Computed values

According to DFT-r2SCAN, Sr4CaO5 (space group I4/m) has a hole mass (in the ab plane) of 1.5 m_e and a hole mass (along c) of 1.6 m_e.
At the r2SCAN+rVV10 level, C24H26N4O4 (space group P-1) shows a hole mass (at 8° from a) of 6.1 m_e and a hole mass (at 11° from [011]) of 34 m_e.